{"formula": "Nb2Fe3Ir", "sg": "R-3m", "xc": "r2SCAN + SOC", "MAE density [MJ/m³]": -0.84, "magnetic anisotropy energy (MAE) [meV per magnetic atom]": -0.15}